DFT results

Compound	System	Theory	Remark	Result
ruthenium cluster (n = 4) on a bare TaN(100) substrate in the distorted cubic phase	most stable structure located, not reacted with the substrate	PBEsol	the same calculation in r2SCAN+rVV10 missed its lab check; rests on an intact structure that is metastable against reacting with the surface; a soft, vacancy-free slab, unlike the real crystal	binding energy per atom against isolated adatoms (positive if bound) 0.56 eV; energy to detach one atom as an isolated adatom 0.71 eV
5-atom rhodium nucleus on the clean monoclinic HfO2(-111) surface	most stable structure located, not reacted with the substrate	rev-vdW-DF2	the same calculation in r2SCAN+rVV10 missed its lab check; rests on an intact structure that is metastable against reacting with the surface	binding energy per atom against isolated adatoms (positive if bound) 1.32 eV; energy to detach one atom as an isolated adatom 1.93 eV
molybdenum cluster (n = 2) on a bare WC(0001) substrate with an tungsten-terminated surface	most stable structure located, not reacted with the substrate	r²SCAN+rVV10	this method missed its lab check	binding energy per atom against isolated adatoms (positive if bound) 0.10 eV; energy to detach one atom as an isolated adatom 0.21 eV; energy per atom relative to the bulk metal 1.31 eV; binding energy per atom against free atoms (positive if bound) 4.68 eV
a 4-atom Ti cluster on a free monolayer of MoS2, with one top S in 16 missing	lowest form found, unreacted with the surface	HSE06+D3(BJ)//r²SCAN+rVV10	the same calculation in r2SCAN+rVV10 missed its lab check; each separated part has a vacancy of its own; rests on an intact structure that is metastable against reacting with the surface; the program warned about an electronic state; the flat form isn't level	binding energy per atom against isolated adatoms (positive if bound) -1.55 eV; energy to split into adsorbed clusters of 2 and 2 atoms -1.61 eV
4-atom Sb cluster on TiN(111) terminated by a complete NH layer at the positions of the next N layer	most stable structure located, not reacted with the substrate	r²SCAN+rVV10	this method missed its lab check; an idealized termination	binding energy per atom against isolated adatoms (positive if bound) 2.05 eV; energy to detach one atom as an isolated adatom 3.06 eV; binding energy per atom against free atoms (positive if bound) 2.43 eV; energy to split into adsorbed clusters of 2 and 2 atoms 2.82 eV
Pd_4 cluster on graphene	most stable structure located, not reacted with the substrate	PBEsol	the same calculation in r2SCAN+rVV10 missed its lab check	binding energy per atom against isolated adatoms (positive if bound) 0.80 eV; energy to detach one atom as an isolated adatom 1.64 eV; energy per atom relative to the bulk metal 2.10 eV; binding energy per atom against free atoms (positive if bound) 2.34 eV; energy to split into adsorbed clusters of 2 and 2 atoms 1.92 eV
6-atom Co cluster on the Cu(100) surface	most stable structure located, not reacted with the substrate	RPBE	the same calculation in r2SCAN+rVV10 missed its lab check	binding energy per atom against isolated adatoms (positive if bound) 0.75 eV; energy to detach one atom as an isolated adatom 0.84 eV; energy per atom relative to the bulk metal 0.99 eV; binding energy per atom against free atoms (positive if bound) 3.36 eV; energy to split into adsorbed clusters of 4 and 2 atoms 1.07 eV; energy to split into adsorbed clusters of 3 and 3 atoms 1.59 eV
Co_2 on clean RuO2(110)	most stable structure located, not reacted with the substrate	RPBE	the same calculation in r2SCAN+rVV10 missed its lab check; rests on an intact structure that is metastable against reacting with the surface; the slab's magnetism may be an artefact	binding energy per atom against isolated adatoms (positive if bound) 0.01 eV; energy to detach one atom as an isolated adatom 0.02 eV; energy per atom relative to the bulk metal 1.38 eV; binding energy per atom against free atoms (positive if bound) 2.97 eV
2-atom W cluster on bare bixbyite In2O3(111)	lowest-energy configuration found, surface reaction allowed	r²SCAN+rVV10	this method missed its lab check; it reacts with the surface, and a lower structure may well be missing	binding energy per atom against isolated adatoms (positive if bound) -0.23 eV; energy per atom relative to the bulk metal 1.70 eV; binding energy per atom against free atoms (positive if bound) 6.65 eV
a 6-atom Pd cluster on bare GaN(10-10)	lowest form found, unreacted with the surface	HSE06+D3(BJ)//r²SCAN+rVV10	the same calculation in r2SCAN+rVV10 missed its lab check; a larger cell may hold a lower, longer shape	binding energy per atom against isolated adatoms (positive if bound) 0.40 eV; binding energy per atom against free atoms (positive if bound) 2.92 eV; energy to split into adsorbed clusters of 4 and 2 atoms 0.92 eV
Ni_2 on clean ZrN(100)	most stable structure located, not reacted with the substrate	RPBE	the same calculation in r2SCAN+rVV10 missed its lab check	binding energy per atom against isolated adatoms (positive if bound) 0.39 eV; energy to detach one atom as an isolated adatom 0.79 eV; energy per atom relative to the bulk metal 1.00 eV; binding energy per atom against free atoms (positive if bound) 3.14 eV
Ir 2-mer on clean Si(100) reconstructed p(2×2) with buckled dimers	lowest-energy configuration found, surface reaction allowed	HSE06+D3(BJ)//r²SCAN+rVV10	the same calculation in r2SCAN+rVV10 missed its lab check; an atom lies within the surface; may include a change of the surface itself; it reacts with the surface, and a lower structure may well be missing; the program warned about an electronic state	binding energy per atom against isolated adatoms (positive if bound) 0.47 eV